| crystal | system | theory | remark | closest approach of the molecule's O to any surface Mo atom [Å] | Δz of the precursor's Mo from the undisturbed layer's top heavy atom, positive above it [Å] | total Bader charge of the adsorbed molecule [e] |
|---|---|---|---|---|---|---|
| bare molybdenum(110) | Mo(CO)6 adsorbed on a full inhibitor layer of 2,2,6,6-tetramethyl-3,5-heptanedione (enol) (bound by Hthd → C11H19O2* + ½ H2; 1.3 per nm²), supercell area of 1.54 nm² | r2SCAN+rVV10 | it binds more strongly between the inhibitors | 2.40 | 1.1 | -0.20 |